Simulation summary

compound  space group  case  theory  remark  energy relative to the P21/c structure [meV/atom]
c-zirconium dioxide  -  -  PBE  -  70.67
ReO3-type tungsten(VI) oxide  -  -  PBE  -  27.69
o-hafnia  Pca21  -  PBE  -  26.41
anatase titania  -  -  PBEsol  -  -25.48
zirconium(IV) sulfide (ZrS2)  P-3m1  -  r²SCAN  doubtful: it includes the strain energy of another functional's geometry  -49.57
O4TiV  I-4m2  started as Imm2  vdW-DF-C09  doubtful: it includes the strain energy of another functional's geometry  44.13
cupric chloride (CuCl2)  P4/mmm  -  SevenNet-0 (machine-learned potential)  doubtful: it includes the strain energy of another functional's geometry  108.5
orthorhombic zinc germanium nitride  Pna21  -  PBE  -  -69.84
K2NiF4-type calcium orthogermanate  -  -  PBE  doubtful: it includes the strain energy of another functional's geometry  106.8
Bi2O3  P-421c  -  PBE+D3(BJ)  doubtful: it includes the strain energy of another functional's geometry  60.75